orthorhombic Al$_3$Ni [Pnma], Al lattice sites left vacant at random, 6.2 defects per 100 lattice sites, i.e. 8% of the Al sublattice
functional: DFT-PBEsol
remark: the lattice partly rebuilt itself on relaxing; a cell changed shape, which a film might not allow; not fully relaxed
typical Ni–Ni nearest-neighbor distance: 3.95 Å
typical shortest Ni–Al distance for each Ni atom: 2.36 Å
typical Al–Al nearest-neighbor distance: 2.65 Å